Calculated properties

BaBiSe2F in P4/nmm, uniaxial strain ∥ [110]: +1.5%; r²SCAN; elastic strain energy 1.456 meV/atom; uniaxial normal stress (compression negative) 1.198 GPa
Sb2Te3 in P-3m1, uniaxial strain ∥ [1-100]: +2%; rev-vdW-DF2; elastic strain energy 2.022 meV/atom; uniaxial normal stress (compression negative) 0.985 GPa
orthorhombic perovskite SrMoO3 in Imma, uniaxial strain ∥ [001]: +0.75%; r²SCAN; elastic strain energy 0.402 meV/atom; uniaxial normal stress (compression negative) 1.495 GPa
In5AlP4Sb2 in Cm, uniaxial strain ∥ [010]: +1%; GGA-PBEsol; elastic strain energy 0.648 meV/atom; uniaxial normal stress (compression negative) 0.766 GPa
MoTe2, atomically thin sheet, biaxially strained in plane by +3.2%; AM05; elastic strain energy 26.24 meV/atom; average in-plane stress (tensile positive) 3.365 N/m
Y2ScZn6Al6 in Fmmm, uniaxial strain ∥ [001]: +2.4%; PET-OMat-S (machine-learned potential); elastic strain energy 3.355 meV/atom; uniaxial normal stress (compression negative) 2.401 GPa
PbSn4Se5 in C2/m, (001)-plane biaxial strain: +2.4%, cell clamped out of plane; SevenNet-l3i5 (machine-learned potential); elastic strain energy 10.67 meV/atom; mean in-plane stress σ∥ (positive = tensile) 2.381 GPa
ordered MgSe0.5S0.5 in P-4m2, uniaxially strained by -3% along [100], zero transverse strain; GGA-PBEsol; elastic strain energy 5.792 meV/atom; uniaxial normal stress (compression negative) -2.558 GPa
HfO2 in P42/nmc, +1.6% uniaxial strain along [110]; GGA-PBEsol; elastic strain energy 3.813 meV/atom; uniaxial normal stress (compression negative) 7.357 GPa
SnPt2S4Se2 in P3m1, under biaxial strain of +0.75% in the (0001) plane; PET-MAD-S 1.6+D3(BJ) (machine-learned potential); elastic strain energy 1.248 meV/atom; mean in-plane stress σ∥ (positive = tensile) 1.309 GPa
Sr2NiAuAl4 in Amm2, -3% biaxial strain in the (001) plane; GGA-PBEsol (remark: doubtful); elastic strain energy 19.16 meV/atom
hexagonal Ge2Sb2Te5 in P-3m1, +1.5% shear strain between [1-100] and [0001]; BEEF-vdW; elastic strain energy 0.232 meV/atom; τ_shear 0.185 GPa
MoRh8 in I4/mmm, under biaxial strain of -2% in the (001) plane; GFN1-xTB (tight binding); elastic strain energy 10.11 meV/atom; mean in-plane stress σ∥ (positive = tensile) -5.635 GPa
TiCu2Al in Fm-3m, under biaxial strain of +2.4% in the (111) plane; EAM (force field); elastic strain energy 7.406 meV/atom; mean in-plane stress σ∥ (positive = tensile) 3.284 GPa
In5AlP6 in Pm, (010)-plane biaxial strain: +2.25%, cell clamped out of plane; MACE-MPA-0 (machine-learned potential); elastic strain energy 13.14 meV/atom; mean in-plane stress σ∥ (positive = tensile) 3.489 GPa
Cd6S2SeTe3 in P3m1, uniaxially strained by +2% along [0001], zero transverse strain; r²SCAN; elastic strain energy 2.565 meV/atom; uniaxial normal stress (compression negative) 1.550 GPa